formula; space group; system; functional; result
Ti2In2O7; C2/m; interstitial Ti (Ti_i); r2SCAN with HSE06 band edges; "transition level ε(+/0) measured from the VBM 4.12 eV; transition level ε(+/0) measured down from the CBM 0.74 eV"
LaYZn2As2O2; P4mm; C on As's site, site 1b at 0.5 0.5 0.8; hybrid DFT (HSE06); "transition level ε(0/−) measured from the VBM 0.01 eV; transition level ε(0/−) measured down from the CBM 1.56 eV"
Pt2Ba5O9; P321; O-site N (N_O), Wyckoff 3f, x = 0.15, y = 0, z = 0.5; hybrid DFT (HSE06); "transition level ε(0/−) measured from the VBM 1.68 eV; transition level ε(0/−) measured down from the CBM 1.99 eV"
GaAlP2; P-4m2; P on Al's site; r2SCAN with HSE06 band edges; "transition level ε(2+/+) measured from the VBM 1.16 eV; transition level ε(2+/+) measured down from the CBM 1.13 eV; transition level ε(+/0) measured from the VBM 1.46 eV; transition level ε(+/0) measured down from the CBM 0.82 eV; transition level ε(0/−) measured from the VBM 2.17 eV; transition level ε(0/−) measured down from the CBM 0.12 eV"